formula  symmetry  system  method  remark  result
MoPt3Cu2  P4/mmm, No. 123  (101) surface plane, 5.3 Å thick layer  r²SCAN  -  vacuum work function 5.24 eV
In5GaP4Sb2  P3m1, No. 156  neutral missing indium atom (v_In) (site 5 of 5), cell size N_atoms = 36  HSEsol  -  computed ε(lowest unoccupied) − ε(highest occupied) 0.000 eV
Na2HOBr  P2_1/m, No. 11  neutral missing bromine atom (v_Br), cell size N_atoms = 30  HSE  doubtful: the run may have ended in a false, metastable or unconverged electronic or spin state  computed width of the largest electronic gap close to EF 3.433 eV; computed ε(lowest unoccupied) − ε(highest occupied) 0.000 eV; net magnetic moment of the simulation cell (spin only) 0.500 Bohr magnetons; maximum site-projected spin moment 0.008 Bohr magnetons
W2MoAl  Ama2, No. 40  iron atom occupying a molybdenum lattice site (Fe_Mo), site fraction 1/8  HSE  -  ΔE_sub 2.56 eV